DFT results

With r2SCAN+U, we obtain for Mg14CoVO16 [Pmmm] an enthalpy of formation of -2.87 eV atom⁻¹.

With r2SCAN, we obtain for monoclinic La2Sc3In4 intermetallic [P2_1/c] an enthalpy of formation of -0.57 eV atom⁻¹.

With r2SCAN, we obtain for monoclinic Y2Cu2In3 intermetallic [C2/m] an enthalpy of formation of -0.42 eV atom⁻¹.

Calculations on tetragonal HfNiRh2 intermetallic [P4/mmm] with r2SCAN yield an enthalpy of formation of -0.69 eV atom⁻¹.

Calculations on trigonal rubidium thallium chromium bromide Rb3TlCr2Br9 [P-3m1] with r2SCAN+U+rVV10 yield an enthalpy of formation of -1.35 eV atom⁻¹.

With r2SCAN+rVV10, we obtain for monoclinic C12H6N4 [P2_1/c] an enthalpy of formation of 0.15 eV atom⁻¹.

With r2SCAN, we obtain for orthorhombic AgCuS (silver copper sulfide) [Fddd] an enthalpy of formation of -0.14 eV atom⁻¹.

Calculations on triclinic C3H6F3O3SSe2 [P-1] with r2SCAN+rVV10 yield an enthalpy of formation of -0.75 eV atom⁻¹.

Calculations on orthorhombic europium niobium nitride Eu3NbN4 [Fmm2] with r2SCAN yield an enthalpy of formation of -1.34 eV atom⁻¹.

Calculations on monoclinic cesium promethium erbium telluride Cs3Pm2ErTe6 [C2/m] with r2SCAN+rVV10 yield an enthalpy of formation of -1.67 eV atom⁻¹.

With r2SCAN, we obtain for rhombohedral ZrSn(BO3)2 [R-3] an enthalpy of formation of -2.62 eV atom⁻¹.

With r2SCAN+rVV10, we obtain for monoclinic C10H8AuCl2N3O3 [C2/c] an enthalpy of formation of -0.13 eV atom⁻¹.

With r2SCAN+rVV10, we obtain for monoclinic ZnGe2F6 [C2/c] an enthalpy of formation of -2.27 eV atom⁻¹.

Calculations on Hf3NbZn12 [P4/mmm] with r2SCAN yield an enthalpy of formation of -0.21 eV atom⁻¹.

With r2SCAN, we obtain for La5Pt [Cm] an enthalpy of formation of -0.39 eV atom⁻¹.

Calculations on monoclinic Co3O5F [P2/m] with r2SCAN+U yield an enthalpy of formation of -1.07 eV atom⁻¹.

Calculations on rhombohedral Sc3Co8Al intermetallic [R3m] with r2SCAN yield an enthalpy of formation of -0.27 eV atom⁻¹.

With r2SCAN+rVV10, we obtain for triclinic C10H10AgN3O5 [P-1] an enthalpy of formation of -0.22 eV atom⁻¹.

Calculations on rhombohedral strontium lanthanum yttrium telluride Sr3LaY3Te8 [R-3m] with r2SCAN+rVV10 yield an enthalpy of formation of -1.81 eV atom⁻¹.

Calculations on rhombohedral Pr(HCO2)3 (praseodymium formate) [R3m] with r2SCAN yield an enthalpy of formation of -1.54 eV atom⁻¹.

With r2SCAN+U, we obtain for triclinic sodium barium uranium fluoride Na2BaUF8 [P1] an enthalpy of formation of -3.74 eV atom⁻¹.

Calculations on monoclinic YMgZn11 intermetallic [C2/m] with r2SCAN yield an enthalpy of formation of -0.19 eV atom⁻¹.

With r2SCAN, we obtain for eta-Hf3N2 [R-3m] an enthalpy of formation of -1.61 eV atom⁻¹.

Calculations on Rb3LiNp2Se6 [C2/m] with r2SCAN+rVV10 yield an enthalpy of formation of -1.59 eV atom⁻¹.

Calculations on monoclinic VCl2F2 [P2/c] with r2SCAN+U+rVV10 yield an enthalpy of formation of -2.08 eV atom⁻¹.

With r2SCAN, we obtain for trigonal Li3HF2 [P3m1] an enthalpy of formation of -2.22 eV atom⁻¹.

Calculations on tetragonal yttrium manganese aluminum carbide YMn2Al2C [P4/mmm] with r2SCAN yield an enthalpy of formation of -0.29 eV atom⁻¹.

With r2SCAN, we obtain for trigonal potassium lithium thallium fluoride K3Li2TlF9 [P-3m1] an enthalpy of formation of -2.58 eV atom⁻¹.

Calculations on rhombohedral NaCd4SbP2 [R-3m] with r2SCAN+rVV10 yield an enthalpy of formation of -0.23 eV atom⁻¹.

Calculations on HfPd2Pt [P4/mmm] with r2SCAN yield an enthalpy of formation of -0.98 eV atom⁻¹.

Calculations on orthorhombic Y3RuIn2 intermetallic [Cmmm] with r2SCAN yield an enthalpy of formation of -0.53 eV atom⁻¹.

Calculations on monoclinic La4PdGa intermetallic [C2/c] with r2SCAN yield an enthalpy of formation of -0.49 eV atom⁻¹.